Simulation summary

- InGaZnO₄ in a low-density amorphous state at 5.24 g/cm³, O atom (bonded to 3 In and 1 Zn; 3.48 Å from the defect) at interstitial H (charge +1; as a hydroxyl; nearest metals Ga at 2.3 Å, Zn at 2.6 Å, In at 2.6 Å, Zn at 3.1 Å and Zn at 3.4 Å): DFT (r2SCAN) (remark: not checked against measurements; a learned potential made the glass; without the cell's charged background, about 0.2 eV higher per unit of positive charge; with the core hole its sign may differ) O 1s XPS binding energy shift (initial-state approximation) referenced to the mean of all O sites in the defect-free film 0.56 eV, initial-state oxygen 1s core-electron binding energy minus that of the same atom without the defect 0.42 eV